formula  symmetry  system  functional  remark  result  lab value
V2NbO6  P1, #1  -  r²SCAN+U  -  magnetic moment 0.00 μB/atom  -
Cs2Sb3O13P3  P-1, #2  -  DFT (r2SCAN)  -  mean on site force constant (Cs) 33 N/m; mean on site force constant (Sb) 285 N/m; mean on site force constant (P) 975 N/m; mean on site force constant (O) 312 N/m  -
wurtzite-stannite copper zinc silicon selenide  -  p-type carriers  r²SCAN+SOC  The undoped crystal's own electrons and holes change the coefficient by 10 μV/K or more up to 10¹⁸ per cm³ at 900 K, and the second set's often at heavier doping and lower temperature too. Those values hang on the gap, and on giving electrons and holes the same relaxation time. r2SCAN usually makes a gap too narrow. HSE06 gives these bands a gap of 1.64 eV  highest power factor over relaxation time (300 K) 6.0 ×10¹⁰ W/(m K² s); highest power factor over relaxation time (600 K) 22 ×10¹⁰ W/(m K² s); highest power factor over relaxation time (900 K) 38 ×10¹⁰ W/(m K² s)  -
MnBiSbO6  P-31c, #163  -  hybrid DFT (HSE06)  -  electronic permittivity 5.57; refractive index 2.36; birefringence 0.087; reflectance below the gap 0.164; electronic polarisability 16.4 Å³ per formula unit  -
ZnCdMg30O32  P4/mmm, #123  at 300 K  DFT (r2SCAN)  -  lattice thermal conductivity within one 100 nm grain (a) 9.2 W/(m K); lattice thermal conductivity within one 100 nm grain (b) 9.2 W/(m K); lattice thermal conductivity within one 100 nm grain (c) 11 W/(m K)  -
Ba4GaSbO8  Cmmm  -  DFT (r2SCAN)  -  rms displacement at 298 K (Ba, a) 0.084 Å; rms displacement at 298 K (Ba, b) 0.073 Å; rms displacement at 298 K (Ba, c) 0.083 Å; rms displacement at 298 K (Ga, a) 0.083 Å; rms displacement at 298 K (Ga, b) 0.065 Å; rms displacement at 298 K (Ga, c) 0.082 Å  -
CrLi2F6  P2_1/c, #14  -  r²SCAN+U  -  nearest neighbours (Cr–F) 1.81 Å; nearest neighbours (Li–F) 1.95 Å  -
Sn2Ca3S7  P6_3, #173  at 300 K  r²SCAN+rVV10  -  frequency below which heat is carried in 100 nm grains (50%) 45 cm-1; frequency below which heat is carried in 100 nm grains (90%) 112 cm-1  -
CoVAs  Pnma, #62  -  DFT (r2SCAN)  -  rms displacement at 298 K (V, a) 0.067 Å; rms displacement at 298 K (V, b) 0.066 Å; rms displacement at 298 K (V, c) 0.064 Å; rms displacement at 298 K (Co, a) 0.062 Å; rms displacement at 298 K (Co, b) 0.062 Å; rms displacement at 298 K (Co, c) 0.060 Å  -
Ga2SrSe2S2  Cccm, #66  at 600 K  r²SCAN+rVV10  -  median free path (heat carriers) 15 nm; median speed (heat carriers) 2.1 km/s; median lifetime (heat carriers) 7.3 ps  -
chalcopyrite cadmium silicon phosphide  -  -  DFT (r2SCAN)  -  thermal expansion at 300 K (a) 7.9 ppm/K; thermal expansion at 300 K (b) 7.9 ppm/K; thermal expansion at 300 K (c) -0.5 ppm/K  linear thermal expansion coefficient = 11 10⁻⁶/K (along a, 300 to 570 K), linear thermal expansion coefficient = 0 10⁻⁶/K (along c, 300 to 570 K)
double perovskite NbGdSr2O6  -  at 300 K  DFT (r2SCAN)  -  frequency below which heat is carried (50%) 59 cm-1; frequency below which heat is carried (90%) 176 cm-1  -